Computed values

a-SiO₂ after densification, one Cl2 molecule, saddle-point configuration at one amorphous cell's Si9O9 ring bottleneck, nearest atom 1.81 Å from the center in the gas-free matrix, minimum penetrant–matrix distance Cl–O 2.54 Å by r2SCAN+rVV10 (remark: the glass is a bond-switching model; for the intact gas, which may also react with the glass) => harmonic wavenumber of the guest with the glass held still (highest mode) 530 cm-1, harmonic wavenumber of the guest with the glass held still (2nd highest mode) 310 cm-1, harmonic wavenumber of the guest with the glass held still (3rd highest mode) 230 cm-1, harmonic wavenumber of the guest with the glass held still (4th highest mode) 170 cm-1, harmonic wavenumber of the guest with the glass held still (5th highest mode) 160 cm-1